Computed values

At the r2SCAN level, zinc grain-boundary diffusion along the CSL Σ5 (310)[001] symmetric tilt boundary in face-centred cubic rhodium (remark: this method missed its lab check) shows a relative energy of substitutional Zn, referenced to the most stable Zn state there of 0.00 eV, an energy of substitutional Zn paired with an Rh-site vacancy, relative to the lowest-energy Zn state there of 1.27 eV and a relative stability of the Zn interstitial/interstitialcy (energy above the lowest-energy Zn state there) of 0.59 eV.

At the RPBE level, Zn diffusion along the Σ13 (320)[001] symmetric tilt grain boundary in fcc Cu (remark: the same calculation in r2SCAN missed its lab check) shows a relative energy of substitutional Zn, referenced to the most stable Zn state there of 0.00 eV, an energy of substitutional Zn paired with an Cu-site vacancy, relative to the lowest-energy Zn state there of 0.18 eV and a relative stability of the Zn interstitial/interstitialcy (energy above the lowest-energy Zn state there) of 0.25 eV.